{"compound": "intermetallic Na3Os5Pb2", "space_group": "P2/m", "method": "r²SCAN", "total magnetic moment per atom [μ_B/atom]": 0.00}
{"compound": "Cu2GeMoO6", "space_group": "P-1", "method": "r²SCAN", "total magnetic moment per atom [μ_B/atom]": 0.00}
{"compound": "tin carbide Sn2C", "space_group": "P-3m1", "method": "r²SCAN", "remark": "the magnetic order is undecided", "total magnetic moment per atom [μ_B/atom]": 0.00}
{"compound": "YCuAlP", "space_group": "P-4m2", "method": "r2SCAN+rVV10", "total magnetic moment per atom [μ_B/atom]": 0.00}
{"compound": "LaRuF7", "space_group": "P21/c", "method": "r2SCAN+rVV10", "remark": "the magnetic order is undecided", "total magnetic moment per atom [μ_B/atom]": 0.22}
{"compound": "GeWTe3", "space_group": "Pnma", "method": "r2SCAN+rVV10", "total magnetic moment per atom [μ_B/atom]": 0.00}
{"compound": "bismuth cobalt oxide Bi2Co2O5", "space_group": "I-4", "method": "r2SCAN+U+rVV10", "total magnetic moment per atom [μ_B/atom]": 0.00}
{"compound": "rhenium ruthenium phosphide Re2RuP3", "space_group": "Pnma", "method": "r2SCAN+rVV10", "total magnetic moment per atom [μ_B/atom]": 0.00}
{"compound": "MnNbPO2(PO4)", "space_group": "P2_1/c", "method": "r2SCAN+U+rVV10", "remark": "the magnetic order is undecided", "total magnetic moment per atom [μ_B/atom]": 0.25}
{"compound": "iron gallium iridium oxide Fe3GaIr2O9", "space_group": "P6_3/mcm", "method": "r²SCAN", "remark": "the magnetic order is undecided", "total magnetic moment per atom [μ_B/atom]": 0.33}
{"compound": "Pa2AsS", "space_group": "P4/mmm", "method": "r²SCAN", "remark": "the magnetic order is undecided", "total magnetic moment per atom [μ_B/atom]": 0.19}
{"compound": "MnNiSi", "space_group": "Pnma", "method": "r²SCAN", "total magnetic moment per atom [μ_B/atom]": 1.02, "experiment": "saturation moment per atom = 0.837 μB (orthorhombic Co2P type, powder, Faraday method)"}
{"compound": "rutile magnesium fluoride", "method": "r2SCAN+rVV10", "total magnetic moment per atom [μ_B/atom]": 0.00}
{"compound": "ZnTa2N4", "space_group": "R-3", "method": "r²SCAN", "total magnetic moment per atom [μ_B/atom]": 0.00}
{"compound": "Sn2PO4", "space_group": "C2", "method": "r2SCAN+rVV10", "total magnetic moment per atom [μ_B/atom]": 0.00}
{"compound": "TiGe3N5", "space_group": "P2_1/m", "method": "r²SCAN", "total magnetic moment per atom [μ_B/atom]": 0.00}